DFT results

With DFT-PBE, we obtain for YAlO₃ [#155] a bulk modulus B of 171 GPa. In the lab, YAlO3 (Pnma) shows a bulk modulus of 192 GPa.
With DFT-PBE, we obtain for In₂AlAs₃ [#119] a bulk modulus B of 54 GPa.
Calculations on CaMg₂AsBi [#156] with PET-OMat-S+D3(BJ) (machine-learned potential) yield a bulk modulus B of 45 GPa.
With PET-OMat-S (machine-learned potential), we obtain for CoCu₂Al₂ [#160] a bulk modulus B of 120 GPa.
Calculations on Hf₄CNS₂ [#149] with MACE-MPA-0 (machine-learned potential) yield a bulk modulus B of 171 GPa.
Calculations on Al₅GaP₆ [#157] (lattice parameters set to Al₅GaAs₆ values) with DFT-PBE yield a bulk modulus B of 47 GPa.
With PET-OMat-S (machine-learned potential), we obtain for ordered Sn₀.₅Ge₀.₂₅Si₀.₂₅ [#8] a bulk modulus B of 49 GPa.
With PET-OMAD-S (machine-learned potential), we obtain for Ta₃Al₂C₃Si₂ [#160] a bulk modulus B of 178 GPa.